Pb16Ti15TcO48 in I4mm | r2SCAN | bulk modulus 77 GPa
Th$_{5}$Cu$_{6}$ in Cmmm | r2SCAN | bulk modulus 82 GPa
LiNi2O4 in Imma | r2SCAN+U+rVV10 | bulk modulus 152 GPa
ZrMn$_{6}$GaSi$_{5}$ in P$\bar{6}$m2 | r2SCAN | bulk modulus 163 GPa
DyRhCu in Imma | r2SCAN | bulk modulus 134 GPa
orthorhombic Ca$_{2}$Ge | r2SCAN+rVV10 | bulk modulus 39 GPa
Sc$_{6}$Mg$_{2}$O in Fm$\bar{3}$m | r2SCAN | bulk modulus 65 GPa
YPd$_{3}$Zn$_{2}$ in P6$_{3}$/mmc | r2SCAN | bulk modulus 121 GPa
Ba2NiUO6 in Fm-3m | r2SCAN | bulk modulus 126 GPa
Gd5Ru2O12 in C2/m | r2SCAN | bulk modulus 162 GPa
Ce$_{2}$NiRh$_{3}$ in R$\bar{3}$m | r2SCAN+rVV10 | bulk modulus 166 GPa
Hf$_{3}$AlC in Cmcm | PBEsol | bulk modulus 149 GPa
Zr2MoSi2 in P4/mbm | r2SCAN | bulk modulus 172 GPa
Er3S4 in Cmmm | r2SCAN | bulk modulus 74 GPa
Hf$_{3}$B$_{4}$ in Immm | r2SCAN | bulk modulus 223 GPa
CaPtSn in Pnma | r2SCAN | bulk modulus 89 GPa